{"formula": "LaYPS", "sg": "R3m, No. 160", "case": "Va_S[0], supercell of 52 atoms", "xc": "OFR2", "density of states N(E) averaged over approximately EF ± 0.4 eV [states/eV per atom]": 0.367}